Computed values

Task: estimate the r2SCAN+U result for Va_O× in triclinic Li₂ZnW₂O₈ (P1̄).
Answer: change in net spin moment caused by a single vacancy 0.00 μ_B

Task: estimate the r2SCAN result for monoclinic Li₄Co₃Ti₃Nb₂O₁₆ (Cm).
Answer: G 62 GPa and modulus of elasticity in tension 160 GPa

Task: estimate the r2SCAN+rVV10 result for alpha-tricalcium dinitride.
Answer: net magnetization 0.00 Bohr magnetons per atom

Task: estimate the HSE06 result for tetragonal AgZn₆InTe₈ (P4̄2m).
Answer: calculated band-gap energy 1.66 eV

Task: estimate the r2SCAN result for the (202̄1) facet of hexagonal LaNi₆Si₄ (P6̄m2) (spin polarisation off).
Answer: surface formation energy 1.47 J m-2

Task: estimate the r2SCAN+rVV10 result for Cs8MnAu8I15Br8 (P1).
Answer: bulk elastic modulus 16 GPa

Q: What does r2SCAN+rVV10 give for tetragonal BaRuP (P4/nmm)?
A: The calculated band-gap energy is 0.00 eV.

Task: estimate the the study of adsorption in HSE06+D4 (starting from r2SCAN+rVV10's structures) result for the (100) facet of monoclinic AuSbTe (C2/m).
Answer: adsorption energy of hydrogen from HSE06 with the D4 dispersion correction 0.34 eV, adsorption energy of chlorine from HSE06 with the D4 dispersion correction -0.65 eV and E_ads(H) − E_ads(Cl) (HSE06+D4) 0.98 eV

Task: estimate the r2SCAN result for the (201) facet of tetragonal Th₂Cu₂Sn (P4/mbm).
Answer: surface formation energy 1.17 J m-2

Task: estimate the r2SCAN result for hexagonal WFe₂ (P6₃/mmc).
Answer: net magnetization 1.73 Bohr magnetons per atom

Task: estimate the r2SCAN result for tetragonal TiTa₂B₂ (P4/mbm).
Answer: G 178 GPa and modulus of elasticity in tension 431 GPa

Q: What does r2SCAN give for the (201) facet of monoclinic ScHf₃N₄ (C2/m)?
A: The surface formation energy is 2.06 J m-2.

Q: What does r2SCAN+U give for the (332) facet of orthorhombic Li₂FeAlO₄ (C222₁) (remark: may be polar)?
A: The surface formation energy is 1.44 J m-2.

Task: estimate the HSE06 result for Ca7Hf12SnO32 (Cm).
Answer: calculated band gap including spin-orbit coupling 3.95 eV

Task: estimate the r2SCAN result for monoclinic ZrMoSb₄ (Cm).
Answer: volumetric mass density 7.97 g/cm^3, energy relative to competing phases 18 meV per atom, cohesion energy 3.88 eV per atom and electronic DOS g(EF) 0.07 per eV per atom

Task: estimate the r2SCAN result for the (100) facet of lithium tungsten oxide-IV.
Answer: surface formation energy 0.40 J m-2